Simulation summary

ScCu$_{3}$Al$_{2}$ (space group #194)
functional: r2SCAN
volume per atom: 14.5 Å³/atom

CdCN$_{2}$ (space group #166)
functional: HSE06+D3
theoretical E$_{g}$^dir: 3.77 eV
theoretical fundamental gap including spin–orbit effects: 3.67 eV
crystal density: 4.87 g/cc
E$_{hull}$ (compound itself excluded from the hull): 94 meV/atom